Crystal & Symmetry & Theory & Result \\
\hline
LiCuF$_{3}$ & No. 9 & r²SCAN & nearest-neighbour bond length d(Cu–F) 1.88 angstrom; nearest-neighbour bond length d(Li–F) 1.90 angstrom \\
K$_{3}$CeU$_{2}$Te$_{6}$ & No. 12 & r2SCAN+rVV10 & nearest-neighbour bond length d(U–Te) 3.18 angstrom; nearest-neighbour bond length d(Ce–Te) 3.21 angstrom; nearest-neighbour bond length d(K–Te) 3.49 angstrom \\
YSc$_{2}$Au$_{2}$ & No. 127 & r²SCAN & nearest-neighbour bond length d(Sc–Au) 2.91 angstrom; nearest-neighbour bond length d(Y–Au) 3.07 angstrom \\
K$_{2}$NiCl$_{6}$ & No. 225 & r2SCAN+U+rVV10 & nearest-neighbour bond length d(Ni–Cl) 2.23 angstrom; nearest-neighbour bond length d(K–Cl) 3.35 angstrom \\
CoPt & No. 12 & r²SCAN & Co–Co nearest-neighbor distance 2.55 angstrom; nearest-neighbour bond length d(Co–Pt) 2.60 angstrom \\
langasite-type Ba$_{3}$Ga$_{2}$Ge$_{4}$O$_{14}$ & - & r²SCAN & nearest-neighbour bond length d(Ga–O) 1.76 angstrom; nearest-neighbour bond length d(Ge–O) 1.77 angstrom; nearest-neighbour bond length d(Ba–O) 2.67 angstrom \\
VFeRh2 & P4/mmm & r²SCAN & nearest-neighbour bond length d(Fe–Rh) 2.63 angstrom; nearest-neighbour bond length d(V–Rh) 2.63 angstrom \\
Tl$_{2}$PbHfS$_{4}$ & No. 15 & r2SCAN+rVV10 & nearest-neighbour bond length d(Hf–S) 2.52 angstrom; nearest-neighbour bond length d(Pb–S) 2.92 angstrom; nearest-neighbour bond length d(Tl–S) 3.03 angstrom \\